Calculated properties

monoclinic HfO2 [P21/c], Gd on Hf's site / r2SCAN with HSE06 band edges (remark: this method missed its lab check) / max. stable charge state q 1 e / minimum stable charge state -1 e
H interstitial near the amorphous HfO2/amorphous InGaZn4O7 interface, d = 2.7 Å from interface 1 into a-HfO2, bonding: 1 O (q = +1), 1 Ga + 1 Zn (q = -1) / r²SCAN (remark: one site in one model; one charge is only metastable; the same calculation in HSE06 missed its lab check) / ε(+1/0) − E_VBM, a-InGaZn4O7 4.64 eV
Si-O bond breaking by OH⁻(aq) in SiO2 modeled as a Si(OH)2F-OSi(OH)3 cluster, 6 extra explicit H2O, [etchant] = 1 M, associative pathway / LC-ωPBE-D3(BJ)/SMD//B3LYP-D4 (remark: this method missed its lab check) / reactant-complex free energy at 25 °C, referenced to the free reactants -38.4 kJ mol⁻¹ / G_rel of the Si–O bond-forming, H-transfer transition state TS1 (25 °C, zero at separated reactants) -17.1 kJ mol⁻¹ / G(adduct intermediate) − G(separated reactants) at 25 °C -40.7 kJ mol⁻¹ / Gibbs free energy of TS2 (Si–O bond cleavage) relative to the separated reactants at 25 °C 4.9 kJ mol⁻¹ / free energy of the product complex with respect to the isolated reactants at 25 °C -32.6 kJ mol⁻¹
reaction CH3NH* → CH2NH* + H* on Si-terminated ZrSi2(021) (axes c < a < b) / optB88-vdW//rev-vdW-DF2 (remark: not checked against measurements) / reaction energy E_rxn, non-interacting separate adsorbates 0.53 eV
the gas-phase dissociative ionization e⁻ + IrCp(CO) → Ir(CO)⁺ + Cp + 2 e⁻ / B2GP-PLYP-D3(BJ)//ωB97X-D3(BJ) (remark: not checked against measurements; a ground state's spin is unsure) / reaction threshold energy from thermochemistry at 0 K 12.00 eV
AlClF* → AlF* + Cl* on the Al-terminated Al3Ti(110) surface / rev-vdW-DF2 (remark: this method missed its lab check) / Ea from the adsorbed reactant 0.45 eV
gaseous Mo(CO)5(OH2), name: aquapentacarbonylmolybdenum / binary-encounter-Bethe (BEB) theory on Hartree-Fock orbitals with an ωB97M-V threshold (remark: not checked against measurements; its ionization threshold is unsure; Hartree-Fock's electronic state may differ from DFT's) / total electron-impact ionization cross section Q_ion(8 eV) 0.156 Å² / total electron-impact ionization cross section Q_ion(10 eV) 1.22 Å² / total electron-impact ionization cross section Q_ion(12 eV) 2.28 Å² / total electron-impact ionization cross section Q_ion(15 eV) 3.57 Å² / total electron-impact ionization cross section Q_ion(20 eV) 6.47 Å² / total electron-impact ionization cross section Q_ion(30 eV) 12.7 Å²
InGaZnO4 in a low-density amorphous state at 5.53 g/cm³, O atom (of those within 4 Å) whose 1s level changes most at an O vacancy holding one H (charge -1; with two electrons trapped on metals) / LAK on r2SCAN geometries (remark: such values missed their lab check; a learned potential made the glass; some sites may ionize in a larger cell; some sites aren't minima in HSE06; some sites include a lasting rearrangement of the glass; most sites are probably less stable than at charge +1) / ¹⁷O NMR quadrupolar coupling magnitude abs(C_Q), averaged over 24 sites 3.77 MHz / smallest absolute ¹⁷O quadrupole coupling constant C_Q among 24 sites 1.63 MHz / highest absolute value of C_Q(¹⁷O) across 24 sites 5.70 MHz / standard deviation (1σ) of the magnitude of the ¹⁷O quadrupolar coupling constant C_Q over 24 sites 1.35 MHz / average absolute ¹⁷O quadrupole coupling constant C_Q for the 3 sites where O is bonded to 2 In and 1 Ga 4.44 MHz / size of the quadrupole coupling C_Q of ¹⁷O (mean over the 6 sites where it's bonded to 1 In, 1 Ga and 1 Zn) 4.43 MHz
Si(100)-p(2×2) + 3.4 HCl/nm², adsorbed on the bare buckled-dimer surface, 1.18 nm² supercell / r2SCAN+rVV10 (remark: from a provisional projection) / mean ICOHP per H–Si bond, added H with 1 Si neighbours -6.14 eV / average covalent bond order ICOBI between H and Si for newly added H bonded to 1 Si 0.94
bare tungsten(110), reaction MoO2Cl2 → MoO2Cl2* (between the inhibitors) at a full inhibitor layer of acetylacetone (enol) (bound by Hacac → C5H7O2* + ½ H2; 2.7 per nm²), in-plane cell area 1.48 nm², pressure of the gas 10 Pa / transition-state theory on optB88-vdW//r2SCAN+rVV10 (remark: not checked against measurements; from a constrained structure, not a true saddle; the top may be a constrained point on the way into the layer; with estimated vibrations) / log10 of the net rate per site in s⁻¹ at 250 °C, ignoring competing reactions 0.0 / log10 of the net rate per site in s⁻¹ at 400 °C, ignoring competing reactions -0.1 / log10 of the net rate per site in s⁻¹ at 550 °C, ignoring competing reactions -0.2
amorphous phase of In-Ga-Zn-O with 5:1:3 cation stoichiometry, O atom (bonded to 3 In and 1 Zn; 3.47 Å from the defect) at interstitial H (charge -1; as H on metal; nearest metals In at 2.0 Å, In at 2.1 Å, In at 2.3 Å, Zn at 2.8 Å and Ga at 3.4 Å) / HSE06 on r2SCAN geometries (remark: such values missed their lab check; a learned potential made the glass; usually not the lowest form at this charge) / C_Q(¹⁷O) 2.28 MHz
Mo (molybdenum) [Im-3m], isolated [100] nanowire with a diameter of 1.26 nm, made, 25-atom repeat unit, axial transport at 300 K / PBEsol on rescaled r2SCAN geometries (remark: not checked against measurements) / conductance in the ballistic limit 24.3 G₀ / ballistic conductance per unit area 1.54 ×10¹⁵ S/m² / ballistic conductance per unit area relative to bulk 1.17 / conductivity relative to bulk at the same constant relaxation time 0.755
vacancy-compensated Fe-doped Pca2₁ ZrO2, Fe on 18.8% of cation sites and vacancies on 4.69% of O sites, unstressed, one Zr26Fe6O61 SQS, uniform polarization inversion, polar → tetragonal → reversed polar / HSE06 on r2SCAN+rVV10 geometries (remark: includes an atom's hop to another site; an electronic state is unsure) / theoretical band gap (at the transition state) 3.43 eV
an O vacancy in amorphous In-Ga-Zn oxide (In:Ga:Zn = 3:1:2), 168-atom sample no. 3 / DD-PBE0 + transition-state theory with r2SCAN prefactors (remark: a learned potential made the glass; not checked against measurements; corrected for the glass's own relaxation) / log₁₀(D / cm² s⁻¹) in charge state +2 at 100 °C -20.5 / log₁₀(D / cm² s⁻¹) in charge state +2 at 200 °C -16.4 / log₁₀(D / cm² s⁻¹) in charge state +2 at 300 °C -13.8 / log₁₀(D / cm² s⁻¹) in charge state +2 at 400 °C -11.9
adsorbate-free Re(0001), etch step XeF2(g) → F (on 1 Re) + XeF (on 3 Re) (XeF2 breaking its Xe-F bond), 1.05 nm² supercell / r2SCAN+rVV10 (remark: not checked against measurements) / reaction energy referenced to the separated reactants -2.76 eV
a-Al2O3 with F coverage of 7.2 nm⁻², Xe atom (no bond to the surface) of reacted XeF2 (split into Xe (with no bond to the surface) and 2 × F (on Al)), adsorbed at an areal density of 0.90/nm² / r2SCAN+rVV10 (remark: one small patch, and a learned potential made the glass; the surface is metastable, as it has a lower form; other products may be lower) / z coordinate relative to the highest non-hydrogen atom of the slab without adsorbate 0.9 Å
α-quartz SiO2 [P3221], B on Si's site next to interstitial F, in its lowest form at each charge / DD-r2SCAN (remark: the supercell may bias an open shell's anisotropy; not checked against measurements) / rate of change of the formation energy with equibiaxial tensile strain in (001), charge -1, Fermi level at the top of the valence band -16 meV/% / lowest slope of formation energy vs. tensile strain among defect orientations, uniaxial stress along [100], charge -1, Fermi level at the valence band maximum -29 meV/% / formation energy change per unit tensile strain under [100] uniaxial stress, highest value over orientations, q = -1, EF at the valence band maximum 10 meV/%
gas-phase DEA channel AlCl3(NH3) + e⁻ → AlCl2(NH3)⁻ (as loosely bound fragments) + Cl / B2GP-PLYP-D3(BJ)//ωB97X-D3(BJ) (remark: not checked against measurements) / reaction threshold energy from thermochemistry at 0 K 3.99 eV
4H-SiC (space group P6₃mc) in which In replaces 2.08% of the Si atoms (1.0×10²¹ cm⁻³), uncharged dopants in a regular array, each on a hexagonal site next to 4 carbon atoms, r2SCAN lattice as before doping, 3m symmetry at the dopant, SOC ignored / r²SCAN (remark: not checked against measurements; another form is close in energy, and other methods may prefer it; the mass is rough, as the band is strongly mixed) / band velocity at EF normalised to the undoped value after correction for band folding by the dopant array 0.73
Zn in place of one Ru atom 1.3 Å below the Al-terminated RuAl(100) surface / RPBE on rescaled rev-vdW-DF2 geometries (remark: the same calculation in rev-vdW-DF2 missed its lab check on pure metals) / substitutional energy of Zn at the Ru site (μ_Zn and μ_Ru from the pure solids) 1.26 eV / energy change on moving the impurity to this site from an equivalent site 4.3 Å below the surface 0.83 eV
4H-SiC (space group P6₃mc) in which Ga replaces 6.25% of the C atoms (3.0×10²¹ cm⁻³), uncharged dopants in a regular array, each on a hexagonal site next to 4 silicon atoms, r2SCAN lattice as before doping, 3m symmetry at the dopant, SOC ignored / r²SCAN (remark: not checked against measurements) / theoretical bandgap of the undoped material 2.605 eV
the reaction RuCl2(CO)3* → RuCl2(CO)2* + CO* on Ru(0001) precovered with 9.8 H per nm², 1.02 nm² cell / rev-vdW-DF2 / breaking Ru-C bond distance at the TS 2.61 Å / TS imaginary mode frequency with a frozen slab (absolute value) 71 cm^-1 / net QTAIM charge on the adsorbate in the transition state -0.81 e / ZPE correction to the forward barrier -0.01 eV
Ga-substituted wurtzite Al0.67Sc0.33N (8.33% cation-site substitution), (0001) epitaxial film, biaxial strain of +1%, alloy modelled by one Al28Sc16Ga4N48 SQS, spatially uniform P reversal passing through hexagonal BN-like layers / r2SCAN+rVV10 / half the switched polarization along c 104.4 μC/cm² / mean displacement of the anion sublattice relative to the cation sublattice 0.994 Å / path-averaged Z* per anion -3.06 e
4H-SiC [P63mc], P on Si's site next to interstitial C, 4H polytype, charge -1, on the Si site with 4 C at 1.89 to 1.90 Å / r²SCAN / Bader charge on a single Si atom at 2.7 Å from the defect centre 2.78 e / Bader charge on a single Si atom at 2.8 Å from the defect centre 2.77 e / Bader charge on a single Si atom at 3.1 Å from the defect centre 2.76 e / q_Bader(Si) averaged over 2 atoms 3.2 Å from the defect center 2.76 e / q_Bader(C) averaged over 2 atoms 3.2 Å from the defect center -2.72 e / q_Bader(Si) averaged over 2 atoms 3.6 Å from the defect center 2.74 e
bare (111) surface of Cu2O, ordered monolayer of the carboxylic acid C7H6O2 (R-COOH → RCOO* + H*, R = phenyl, H* on a surface anion), grafting density 4.84 molecules/nm², 3 per simulation cell / rev-vdW-DF2 (remark: not checked against measurements; a non-stoichiometric surface may be more stable; not every molecule is bonded to the surface; protons moved, so the layer isn't quite the equation's product; includes a rearrangement of the surface) / reaction energy per molecule relative to the uncoated surface and gas-phase molecules (negative = favorable) -1.55 eV / energy change per unit area on reaction of the gas with the uncoated surface (negative if energy is released) -7.5 eV/nm²
gaseous MnH(CO), name: carbonylhydridomanganese / binary-encounter-Bethe (BEB) theory on Hartree-Fock orbitals with an ωB97M-V threshold (remark: not checked against measurements; Hartree-Fock's electronic state may differ from DFT's) / total electron-impact ionization cross section Q_ion(8 eV) 0.0720 Å² / total electron-impact ionization cross section Q_ion(10 eV) 0.302 Å² / total electron-impact ionization cross section Q_ion(12 eV) 0.625 Å² / total electron-impact ionization cross section Q_ion(15 eV) 1.30 Å² / total electron-impact ionization cross section Q_ion(20 eV) 2.56 Å² / total electron-impact ionization cross section Q_ion(30 eV) 4.52 Å²
gaseous RhI / ωB97M-V//PBE0-D3(BJ) (remark: spin-orbit coupling is treated only roughly) / spin multiplicity 2S+1 of the electronic ground state 3
freestanding 1T-PtSe2 monolayer with one In adatom / HSE06 (remark: such sites, shapes and spins missed their lab check) / vertical distance of In above the outermost atomic plane, charge 0 2.24 Å / QB(In) at q = 0 0.64 e / d(In–Se) to the nearest neighbour at q = -1 2.90 Å / vertical distance of In above the outermost atomic plane, charge -1 2.20 Å / QB(In) at q = -1 0.55 e
AlCl3 adsorbed on Al-terminated Al3Ta(110) / rev-vdW-DF2 (remark: this method missed its lab check) / Ead (negative = bound) -2.32 eV / formation energy referenced to solid Al and gas-phase HCl and H2 -5.32 eV
amorphous phase of In-Ga-Zn-O with 2:1:3 cation stoichiometry, Zn atom (bonded to 4 O; to 3 O without the defect; 2.93 Å from the defect) at an O vacancy (charge +2; the missing O was bonded to 2 In, 1 Ga and 1 Zn; nearest metals In at 2.2 Å, Ga at 2.3 Å, In at 2.3 Å, Zn at 2.9 Å and Zn at 3.4 Å) / r²SCAN (remark: not checked against measurements; a learned potential made the glass; includes a lasting rearrangement of the glass; without the cell's charged background, about 0.2 eV higher per unit of positive charge; with the core hole its sign may differ) / Zn 1s BE shift (initial state only) vs. mean Zn BE of the defect-free film 0.56 eV / ΔEB(Zn 1s, initial state) with respect to the same site in the defect-free cell -0.37 eV
unsupported (001) nanosheet comprising 6 cationic layers of orthorhombic Pca21-HfO2, polar axis c, 1×2 cell, with 2 × (OH⁻ added on the positive face and H⁺ added on the negative face), doped with 1 Al for Hf and 1 F for O per 52 Å² cell, dopants in the middle layers / r2SCAN on r2SCAN+rVV10 geometries (remark: not checked against measurements; sensitive to the arrangement of H; its sign can depend on which middle layer the dopants took) / dopant-induced shift in the vacuum-level step ΔE_vac (P+ surface minus P− surface) 0.03 eV
HF-mediated hydrolysis of the Si–Cl bond on halogen-etched silicon in aqueous media (cluster model: Si(SiH3)3–Cl), 3 additional explicit waters, etchant concentration 1 mol/L, direct mechanism with no adduct formation, alternative to the lowest-energy path located / ωB97M-V/C-PCM//B3LYP-D4 (remark: this method missed its lab check) / Gibbs free energy barrier at 25 °C (largest rise from the reactants or any preceding minimum) 48.3 kJ mol⁻¹